First-principles data

the Bethe-Salpeter equation (on r²SCAN's bands) predicts that ZrNCl (space group R-3m) (gap: HSE06) has a BSE-calculated electron–hole binding energy of the lowest-lying spin-singlet exciton of 0.434 eV and a singlet–triplet exchange splitting of the lowest exciton of 41.2 meV.

the Bethe-Salpeter equation (on r²SCAN's bands) gives PtNa2H6 (space group Fm-3m) (gap: HSE06) a BSE-calculated electron–hole binding energy of the lowest-lying spin-singlet exciton of 0.949 eV, a first bright exciton energy above S_1 of 314 meV, a total oscillator strength of the lowest bright exciton of 13.33 per nm³, a f_osc (first bright exciton, optimal polarization) of 13.3 per nm³ and a singlet–triplet exchange splitting of the lowest exciton of 642.2 meV.